Computed values

Task: estimate the PBE result for KYS2 [R-3m].
Answer: calculated density 3.05 g/cc, ΔE vs. competing phases -186 meV per atom and cohesive energy 4.71 eV per atom

Q: What does r2SCAN give for Li2ZnSe2 [R3m]?
A: The net spin moment is 0.00 μB per atom.

Task: estimate the r2SCAN result for trigonal SnB2O3F2 [P31m, #157].
Answer: net spin moment 0.00 μB per atom

Task: estimate the HSE06 result for orthorhombic zinc tin nitride (ZnSnN2) [Pmc2_1, #26].
Answer: calculated band gap Eg 1.32 eV

Q: What does r2SCAN give for orthorhombic intermetallic LuIrAl [Pnma, #62]?
A: The ΔEf is -1.05 eV per atom.

Q: What does r2SCAN give for orthorhombic AgMoO2(AsO4) [Pna2_1, #33]?
A: The mean atomic volume is 13.7 Å^3/atom.

Q: What does evGW0 give for monoclinic lithium tin oxide (Li2SnO3) [C2/c, #15]?
A: The calculated band gap Eg is 5.66 eV.

Q: What does BEEF-vdW against the same mixture give for Cu7Al2Sn [Amm2] (compare: mixture)?
A: The BEEF-vdW energy relative to the mixture of competing phases is 36 meV per atom.

Task: estimate the r2SCAN result for orthorhombic manganese iron boride (MnFe2B4) [Immm, #71].
Answer: current spin polarization 0.0 %, lowest plasma frequency ωp along any direction 2.01 eV, ωp (maximum over directions) 3.27 eV, electron mean free path–resistivity product λρ_0 21.9 10⁻¹⁶ Ω m², ρλ along the best axis 15.7 10⁻¹⁶ Ω m² and resistivity–mean free path product along the least favorable axis 34.2 10⁻¹⁶ Ω m²

Task: estimate the r2SCAN result for trigonal Ba4Al4Si4H3 [P3m1, #156].
Answer: highest magnetic moment on any atom 0.07 μB, saturation magnetic polarisation Js 0.03 T and unsigned degree of spin polarisation at EF 38 %

Q: What does r²SCAN+rVV10 give for cubic sodium thallium antimonide (Na2TlSb) [Fm-3m, #225]?
A: The ΔEf is -0.41 eV per atom.

Q: What does r²SCAN+rVV10 give for rhombohedral lithium mercury tantalum oxide (LiHgTa2O6) [R-3, #148]?
A: The calculated density is 7.60 g/cc, the ΔE vs. competing phases is 72 meV per atom and the cohesive energy is 6.19 eV per atom.

Task: estimate the r²SCAN+rVV10 result for orthorhombic cesium yttrium zinc selenide (CsYZnSe3) [Cmcm, #63].
Answer: calculated density 4.90 g/cc, ΔE vs. competing phases -27 meV per atom and cohesive energy 4.15 eV per atom
In the lab, it shows a density of 4.864 g/cm³ (orthorhombic, 153 K, calculated from lattice parameters, X-ray).

Task: estimate the r2SCAN result for tetragonal LaAsO4 [I4_1/a, #88] (remark: without LO-TO splitting).
Answer: maximum zone-center phonon frequency (no LO-TO splitting) 829 cm⁻¹

Task: estimate the r²SCAN+rVV10 result for orthorhombic IrSCl [Pmmn, #59].
Answer: CBM effective mass 0.19 m_0

Q: What does r2SCAN give for orthorhombic rubidium tin oxide (Rb2SnO3) [Cmcm, #63]?
A: The ΔEf is -1.76 eV per atom.

Task: estimate the r2SCAN result for trigonal CsRb2KW2O8 [P-3m1, #164].
Answer: ΔEf -2.37 eV per atom

Q: What does r2SCAN give for ThCuPO [P4/nmm]?
A: The net spin moment is 0.00 μB per atom.

Q: What does the Bethe-Salpeter equation (on r²SCAN's bands) give for orthorhombic rubidium gallium chloride (RbGaCl4) [Pnma, #62] (gap: G0W0)?
A: The Bethe-Salpeter binding energy Eb of the first singlet exciton is 1.622 eV, the energy of the first bright exciton relative to the lowest singlet exciton is 294 meV, the splitting between the lowest singlet and the first non-dark singlet is 0.000 meV, the total oscillator strength f_tot of the first bright exciton is 0.93 per nm³, the f_osc (first bright exciton, optimal polarization) is 2.8 per nm³ and the exciton singlet–triplet splitting is 347.6 meV.

Task: estimate the PBE0 result for monoclinic rubidium potassium tantalum oxide (RbKTa2O6) [Cm, #8].
Answer: calculated band gap Eg 4.55 eV

Q: What does r²SCAN+rVV10 give for trigonal intermetallic Cs2PtAu [P-3m1, #164]?
A: The lowest principal plasma energy is 0.32 eV, the flat-surface absorptance averaged over the solar spectrum is 63 %, the localized surface plasmon resonance quality factor −ε1/ε2 at 1064 nm is 0.09, the optical reflectivity at a wavelength of 1064 nm is 38 %, the visible light transmission (VLT) at 10 nm film thickness is 74 % and the polarization contrast in reflectance at 1064 nm is 56 points.

Q: What does PBEsol, quasi-harmonic to first order give for CaPt4Ge12 [Im-3]?
A: The mean linear thermal expansivity at 300 K calculated with the PBEsol functional is 9.2 10⁻⁶/K, the PBEsol mean coefficient of linear thermal expansion (CLTE) between 300 and 1000 K is 9.7 10⁻⁶/K, the average Grüneisen parameter at 300 K (PBEsol) is 1.44 and the PBEsol thermal pressure coefficient at 300 K is 3.07 MPa/K.

Task: estimate the r²SCAN, from the optical spectrum result for trigonal calcium scandium magnesium boride (CaScMg6B4) [P3m1, #156] (wavelength: 700, thickness: 10).
Answer: Drude plasma energy ħω_p 4.33 eV

Q: What does r²SCAN+rVV10 give for triclinic PbGa2SiS6 [P1, #1]?
A: The highest piezoelectric coupling k² for thickness-longitudinal vibration is 15.4 %, the d33,max is 48.8 pC/N, the e33,max is 1.42 C m⁻², the maximum piezoelectric voltage constant g33 is 243.3 mV m/N, the hydrostatic piezoelectric charge coefficient is 28.1 pC/N and the largest shear piezoelectric strain constant is 95.1 pC/N.